First-principles data

DFT (r2SCAN) predicts that monoclinic LaZnO₂ (space group P2₁/c) has a formation energy of -2.60 eV per atom.

DFT (r2SCAN) gives rhombohedral Zn₂Co₃IrS₈ (space group R3̄m) a volume of 16.3 Å³ per atom.

r²SCAN+U gives the (101̄2) hexagonal FeScO₃ surface (space group P6₃/mmc) a surface energy of 1.43 J/m².

DFT (PBEsol) gives spinel CuV₂S₄ a density of 4.33 g/cm³, an energy above competing phases of 89 meV/atom and a states at Fermi level of 0.63 per eV per atom. When it is measured, the density is 4.12 g/cm³ (spinel, X-ray density).

DFT (r2SCAN) gives tetragonal Nb₂Si (space group I4/mcm) a formation energy of -0.63 eV per atom.

DFT (r2SCAN) predicts that monoclinic PdSc₂O₄ (space group P2₁/c) has a density of 5.33 g/cm³, an energy above competing phases of 67 meV/atom and a cohesive energy of 6.22 eV/atom.

r²SCAN+rVV10 gives rhombohedral YInMo₃O₈ (space group R3̄m) a bulk modulus of 61 GPa.

r²SCAN+U+rVV10 gives monoclinic FeSb₃O₆ (space group P2₁/c) a volume of 14.7 Å³ per atom.

DFT (r2SCAN) gives CeThO4 (space group R-3m) a density of 8.60 g/cm³, an energy above competing phases of 9 meV/atom and a cohesive energy of 7.49 eV/atom.

r²SCAN+rVV10 gives Ag2InAs (space group Pmm2) a density of 7.36 g/cm³, an energy above competing phases of 143 meV/atom, a cohesive energy of 3.05 eV/atom and a states at Fermi level of 0.35 per eV per atom.

DFT (r2SCAN) gives monoclinic Li₂Hf₂IrPtAlSn (space group Cc) a magnetic moment of 0.00 μB per atom.

r²SCAN+rVV10 predicts that orthorhombic NiVTe₂ (space group Pmna) has a gain of a spin spiral over the lowest collinear order of 0.0 meV per magnetic atom, an angle from collinear of the spiral's nearest spins that turn of 0.00 ° and a twist of the spin spiral of 0 ° per nm.

the RPA on two polymorphs gives kappa-alumina a correction by the RPA to the energy above the start of 0.0 meV per atom and an energy above the start by the RPA of 0.0 meV per atom.

DFT (r2SCAN) gives δ-NiIn (space group Pm3̄m) a magnetic moment of 0.00 μB per atom.

DFT (r2SCAN) gives Ru2SiO6 (space group P21) a formation energy of -1.75 eV per atom.

r²SCAN+U gives monoclinic CeTm₂O₄ (space group C2/m) a density of 8.41 g/cm³.